The (010) surface plane of AuBaScSe<sub>3</sub> (space group P2<sub>1</sub>/m) (8.1 Å film) was studied in HSE06, where its surface formation energy equals 0.43 J m⁻². The (100) surface plane of Al<sub>2</sub>Cu<sub>5</sub>Si (space group I4/mmm) (3.8 Å film) was studied in r2SCAN, where its surface formation energy equals 1.41 J m⁻².